compound  symmetry  system  functional  remark  energy of formation [eV per atom]  lab value
SrSc2TiO6  No. 155  -  SevenNet-l3i5 (machine-learned potential)  -  -3.08  -
sodium selenate  No. 70  -  DFT (PBEsol)  doubtful: it includes the strain energy of another functional's geometry  -1.39  formation enthalpy -254 kcal/mol, or -1.57 eV/atom (298 K)
Au2AgSn  No. 187  -  SevenNet-l3i5 (machine-learned potential)  -  -0.07  -
Ti2MnRu  No. 123  -  DFT (PBE)  -  -0.52  -
Tl8TeS3Se4  No. 156  -  MACE-MPA-0+D3(BJ) (machine-learned potential)  -  -0.13  -
PtNi3Ge4  No. 26  -  WC  -  -0.35  -
Ag5PS4Cl2  Amm2  -  MACE-MPA-0 (machine-learned potential)  -  -0.31  -
zirconium disulfide  No. 186  -  PET-OMAD-S (machine-learned potential)  doubtful: it includes the strain energy of another functional's geometry  -1.59  ZrS2 (hexagonal, P-3m1): formation enthalpy -577.4 kJ/mol (298 K)
zinc-blende MnN  F-43m  -  DFT (PBEsol)  -  -0.48  -
CO2  R32  -  DFT (PBE)  -  -0.79  -
PbSiSe3  R3m  -  rev-vdW-DF2  -  -0.25  -
ZnMnS2  No. 8  -  PET-OMat-S (machine-learned potential)  -  -0.68  -
AlTaS2Se2  -  nanosheet  PET-MAD-S 1.6 (machine-learned potential)  -  -0.97  -
Cd2AsI  No. 166  -  PET-MAD-S 1.6 (machine-learned potential)  -  -0.36  -
SnGeSb2Te5  R3m  -  optB88-vdW  -  -0.15  -
AlNbAs2Cl2  No. 10  -  rev-vdW-DF2  -  -0.57  -